Formula & Symmetry & Case & Method & Remark & Result & lab value \\
\hline
triclinic Pb2Sn4Zn2SeS7 & No. 1 & - & DFT-PBEsol & - & average volume per atom 24.2 A^3/atom & - \\
RbSb & P21/c & (010) surface, 17.9 Å film & SevenNet-0 (machine-learned potential) & - & surface energy per unit area 0.19 J/m^2 & - \\
rhombohedral ZnPbF6 & No. 148 & (10-10) face, 7.6 Å thick layer & hybrid DFT (HSE06) & - & electron affinity (EA) 7.29 eV & - \\
tetragonal Ir4CuAl5 & No. 123 & (110) face, 6.3 Å thick layer & SOGGA & - & average DOS within approximately ±0.2 eV of the Fermi level 0.506 states/eV per atom & - \\
TiNiSi & P-62m & (10-10) surface, 10.5 Å film & HISS & - & WF 3.52 eV & - \\
monoclinic MgY2ZrO6 & No. 14 & - & DFT (r2SCAN) & - & lattice parameter a 5.408 angstrom; b-axis lattice constant 5.686 angstrom; c 9.518 angstrom & - \\
tetragonal Ir3Ga2Al & No. 123 & point defect Sn_Ga, substitution level 1/8 & AM05 & doubtful: it includes the strain energy of another functional's geometry & substitutional energy 1.26 eV & - \\
monoclinic ZrTiS4 & No. 10 & ultrathin sheet, 1-layer-thick film & DFT (r2SCAN) & - & harmonic mean of the directional hole effective masses 0.217 mₑ & - \\
trigonal Zn3S2Te & No. 156 & point defect I_S (site 1 of 2), 25% I doping & DFT (LDA) & doubtful & M_tot per cell 0.000 μ_B; largest atomic spin magnetic moment 0.000 μ_B & - \\
trigonal BaTiP2S8 & No. 147 & neutral point defect Cu_i, 36-atom supercell & DFT (r2SCAN) & - & theoretical largest eigenvalue gap in the neighborhood of the Fermi level 0.612 eV; theoretical energy gap between occupied and unoccupied states 0.040 eV & - \\
orthorhombic Mn2Fe2PdNi & No. 38 & - & DFT-PBEsol & doubtful & average DOS within approximately ±0.4 eV of the Fermi level 1.178 states/eV per atom; spin polarization ratio near the Fermi energy -8.26 %; largest atomic spin magnetic moment 2.300 μ_B & - \\
monoclinic TaWS3Te & No. 8 & - & optB88-vdW & - & average DOS within approximately ±0.2 eV of the Fermi level 0.543 states/eV per atom & - \\
orthorhombic Cd5Se2STe2 & No. 44 & - & SevenNet-l3i5+D3(BJ) (machine-learned potential) & - & average volume per atom 30.1 A^3/atom & - \\
monoclinic SrPtAlGaSi & No. 5 & - & DFT (r2SCAN) & - & theoretical bandgap 0.00 eV & - \\
Ag3Cu & - & film with its surfaces parallel to the (110) planes, approximately 8 Å thick, {100} in cubic notation & hybrid DFT (HSE06) & doubtful & average DOS within approximately ±0.2 eV of the Fermi level 0.298 states/eV per atom & - \\
Cu3Au-type PtCu3 & - & point defect Re_Cu, substitution level 1/24 & DFT-PBEsol & - & average DOS within approximately ±0.4 eV of the Fermi level 0.436 states/eV per atom & - \\
K2TiO3 & Cmcm & Cs substituting for K, 1 in 12 & hybrid DFT (HSE06) & - & theoretical largest eigenvalue gap in the neighborhood of the Fermi level 5.310 eV; theoretical energy gap between occupied and unoccupied states 5.310 eV & - \\
trigonal Ba3Hf2VO9 & No. 164 & neutral point defect Hf_i, pure-element reservoirs, 30-atom supercell & hybrid DFT (HSE06) & doubtful: it includes the strain energy of another functional's geometry & E_f 4.53 eV & - \\
trigonal WMoSe3Te & No. 164 & point defect Bi_Te, substitution level 1/8 & TM & doubtful: the moment doesn't fit the electron count, so bands are partly filled on this k-mesh & M_tot per cell 0.624 μ_B; largest atomic spin magnetic moment 0.072 μ_B & - \\
orthorhombic Sc6Au5Ga & No. 65 & (010) face, 14.3 Å thick layer & hybrid DFT (HSE06) & doubtful & average DOS within approximately ±0.2 eV of the Fermi level 0.399 states/eV per atom & - \\
AgCu3Al3 & R3m & (11-20) surface, 6.9 Å film & DFT-PBEsol & - & theoretical bandgap 0.00 eV & - \\
geikielite (MgTiO3) & R-3 & - & BLYP & - & theoretical largest eigenvalue gap in the neighborhood of the Fermi level 3.650 eV; theoretical energy gap between occupied and unoccupied states 3.650 eV & band gap 3.7 eV (298 K) \\
LaPdAuIn & R3m & (11-20) surface, 9.4 Å film & r2SCAN+SOC & - & average DOS within approximately ±0.2 eV of the Fermi level 0.576 states/eV per atom & - \\
monoclinic CaTiF5 & No. 15 & point defect O_F (site 1 of 3), substitution level 1/20 & r2SCAN+rVV10 & - & M_tot per cell 3 μ_B; largest atomic spin magnetic moment 0.752 μ_B & - \\